DFT results

formula, case, functional, remark, result
clean (0001) surface of β-Si3N4, "surface N atom (bonded to 2 Si, and to W of the adsorbate; 0.3 Å below the adsorbate-free surface's top heavy atom; one of 2 alike) beside the adsorbed product of the step WF5* → WF4* + F* (earlier: WF6 dissociates at its bond to F), 0.67 nm⁻² coverage", PBEsol ΔSCF on r2SCAN+rVV10 geometries, "its lab check passed, but had no case like this; the surface is metastable, as it has a lower form; the product may have lower forms; less sure, as electrons probably drifted into a level that the hole pulls down", "N 1s BE (vs. E_vac of the adsorbate-free surface, one-point calibration to experiment) 403.40 eV; XPS chemical shift of N 1s from the substrate component 0.58 eV"
amorphous indium gallium oxide with an atomic In:Ga ratio of 2:1, "O atom (bonded to 2 In and 1 Ga; 3.13 Å from the defect) at an O vacancy (charge +2; the missing O was bonded to 2 In and 2 Ga; nearest metals In at 2.1 Å, Ga at 2.2 Å, In at 2.2 Å, Ga at 2.5 Å and Ga at 3.7 Å)", HSE06 on r2SCAN geometries, such values missed their lab check; a learned potential made the glass, ¹⁷O quadrupolar coupling constant C_Q 5.91 MHz
first transition state in the aqueous cleavage of the Si-H bond of SiH(SiH3)(OH)-H (a cluster model of silicon) by OH⁻, "3 further explicit waters, etchant at 1 mol/L, associative path; at this point: Si-O forms", B3LYP-D4/C-PCM, -, Si–H(leaving group) distance 1.485 Å; magnitude of the imaginary wavenumber 129 cm-1; length of the forming Si–O bond 2.425 Å; bond angle between the attacking and departing groups 77 degrees
diamond-cubic germanium, "C-vacancy complex, q=-2, S=1, approx. Cs, expt. lattice", DD-PBE0 on HSE06 geometries, -, combined contribution of all carbon atoms to the net spin magnetisation 0.45 electrons; combined contribution of all germanium atoms to the net spin magnetisation 1.55 electrons
amorphous InGaZnO_x (In/Ga/Zn molar ratio 10/1/1), "O atom (bonded to 4 In; 2.90 Å from the defect) at interstitial H (charge -1; as a hydroxyl; nearest metals In at 2.6 Å, In at 2.6 Å, In at 2.7 Å, In at 2.8 Å and In at 3.1 Å)", HSE06 on r2SCAN geometries, "such values missed their lab check; a learned potential made the glass; it may ionize in a larger cell; metals trap two of the electrons, and in HSE06 such forms are almost never as stable as charge +1", ¹⁷O quadrupolar coupling constant C_Q 2.73 MHz
dissociation of adsorbed CH3OH into adsorbed CH2OH and H on PF3-precovered Ru(0001) (2.9 PF3 per nm²), surface cell area 1.02 nm², optB88-vdW//rev-vdW-DF2, the same calculation in rev-vdW-DF2 missed its lab check on clean surfaces' barriers, reaction barrier measured from the adsorbed reactant 0.83 eV; activation barrier for the back reaction starting from separately adsorbed products 0.80 eV; difference in gas-referenced transition-state energy between the covered and clean surfaces (covered − clean) -0.15 eV
3-atom Nb cluster on the Ti(0001) surface, "lowest-lying isomer found, unreacted with the support", GGA-PBEsol, the same calculation in r2SCAN+rVV10 missed its lab check; includes a change of the slab's own moment; the program warned about an electronic state; the slab's magnetism may be an artefact, energy to remove one atom from the cluster as an isolated adatom 1.38 eV
uncovered (0001) face of cobalt, "surface Co atom (bonded to 9 Co, and to Cl of the adsorbate; 0.1 Å above the adsorbate-free surface's top heavy atom; one of 6 alike) beside the adsorbed product of the step SiH2Cl* → SiH2* + Cl* (earlier: SiH2Cl2 dissociates at its bond to Cl), 1.19 nm⁻² coverage", r2SCAN ΔSCF on r2SCAN+rVV10 geometries, "its lab check passed, but had no case like this; its calibration, in a metal, may not carry over; the product may have lower forms; about the mean of a spin-split line", "Co 2p3/2 core-level binding energy (CLBE, Fermi-level reference, aligned to one measured peak) 778.31 eV"